Ba2CuSi2O7 (space group C2/c), neutral Ba vacancy, 24-atom cell
functional: PBEsol+DMFT
largest long-lived d-shell local moment in the paramagnetic state: 0.038 Bohr magnetons
max. d-shell μ_inst: 0.838 Bohr magnetons

Sn3PtS7Te (space group R3m), Nb substitutional on Pt, 1 out of 4
functional: r2SCAN+rVV10
remark: doubtful
cell spin magnetic moment: 0.500 Bohr magnetons
maximum spin magnetic moment on a single atom: 0.347 Bohr magnetons